Simulation summary

V2RuBaO8 (C2/m) by DFT (r2SCAN) → nearest neighbours (V–O) 1.66 Å, nearest neighbours (Ru–O) 1.96 Å, nearest neighbours (Ba–O) 2.74 Å
CuAg2Rb3Cl8 (C2/m) by r2SCAN+U+rVV10 → nearest neighbours (Cu–Cl) 2.23 Å, nearest neighbours (Ag–Cl) 2.35 Å, nearest neighbours (Rb–Cl) 3.13 Å
ScTa6Cl18 (R-3) by DFT (r2SCAN) → nearest neighbours (Ta–Cl) 2.43 Å, nearest neighbours (Sc–Cl) 2.51 Å
In2ZnCa8 (Immm) by DFT (r2SCAN) → nearest neighbours (Ca–Ca) 3.20 Å, nearest neighbours (Ca–In) 3.34 Å, nearest neighbours (Ca–Zn) 3.37 Å
Y4C2Bi (Cmcm) by DFT (r2SCAN) → nearest neighbours (Y–C) 2.43 Å, nearest neighbours (Y–Bi) 3.08 Å
C44H28LiN4 (P-1) by r2SCAN+rVV10 → nearest neighbours (C–H) 1.08 Å, nearest neighbours (C–C) 1.36 Å, nearest neighbours (C–N) 1.36 Å, nearest neighbours (Li–N) 2.03 Å
AgYCa (I4mm) by DFT (r2SCAN) → nearest neighbours (Y–Ag) 3.05 Å, nearest neighbours (Ca–Ag) 3.24 Å
Au3Cs8I4 (C2/m) by r2SCAN+rVV10 → nearest neighbours (Cs–Au) 3.63 Å, nearest neighbours (Cs–I) 3.73 Å
SnIr2Ba2Si (P4mm) by r2SCAN+rVV10 → nearest neighbours (Ir–Si) 2.38 Å, nearest neighbours (Ir–Sn) 2.64 Å, nearest neighbours (Ba–Sn) 3.39 Å, nearest neighbours (Ba–Si) 3.42 Å
Sc3PN (Cmcm) by DFT (r2SCAN) → nearest neighbours (Sc–N) 2.19 Å, nearest neighbours (Sc–P) 2.65 Å
NpSrCsBr6 (Cc) by r2SCAN+rVV10 → nearest neighbours (Np–Br) 2.89 Å, nearest neighbours (Sr–Br) 3.06 Å, nearest neighbours (Cs–Br) 3.47 Å
Hf5TiFe4 (P4/mmm) by DFT (r2SCAN) → nearest neighbours (Hf–Fe) 2.70 Å, nearest neighbours (Hf–Ti) 3.00 Å
PdBa6As2 (C2/m) by r2SCAN+rVV10 → nearest neighbours (Ba–Pd) 3.18 Å, nearest neighbours (Ba–As) 3.19 Å
Ba8As3P2 (P2/m) by r2SCAN+rVV10 → nearest neighbours (Ba–P) 3.08 Å, nearest neighbours (Ba–As) 3.16 Å
CeAlH6 (R-3) by DFT (r2SCAN) → nearest neighbours (Al–H) 1.72 Å, nearest neighbours (Ce–H) 2.40 Å
Zn2MgSr5 (I4/mcm) by DFT (r2SCAN) → nearest neighbours (Zn–Zn) 2.69 Å, nearest neighbours (Sr–Zn) 3.36 Å, nearest neighbours (Sr–Mg) 3.70 Å
V4MnIr5 (P4/mmm) by DFT (r2SCAN) → nearest neighbours (V–Ir) 2.59 Å, nearest neighbours (Mn–Ir) 2.71 Å
Zr2MgC (R3m) by DFT (r2SCAN) → nearest neighbours (Zr–C) 2.28 Å, nearest neighbours (Mg–Mg) 3.33 Å
La6CSb2 (Fm-3m) by r2SCAN+rVV10 → nearest neighbours (La–C) 2.51 Å, nearest neighbours (La–Sb) 3.57 Å
Ba5Sr (P4/mmm) by DFT (r2SCAN) → nearest neighbours (Ba–Sr) 4.33 Å, nearest neighbours (Ba–Ba) 4.44 Å
Bi2AgBa6I3 (C2/m) by r2SCAN+rVV10 → nearest neighbours (Ba–Ag) 3.32 Å, nearest neighbours (Ba–Bi) 3.42 Å, nearest neighbours (Ba–I) 3.62 Å
RbUS2 (R-3m) by r2SCAN+rVV10 → nearest neighbours (U–S) 2.83 Å, nearest neighbours (Rb–S) 3.32 Å
La6PtCl11 (C2/m) by r2SCAN+rVV10 → nearest neighbours (La–Pt) 2.71 Å, nearest neighbours (La–Cl) 2.86 Å
Ni15Cr2Y2 (R-3m) by DFT (r2SCAN) → nearest neighbours (Cr–Cr) 2.21 Å, nearest neighbours (Ni–Ni) 2.38 Å, nearest neighbours (Y–Ni) 2.90 Å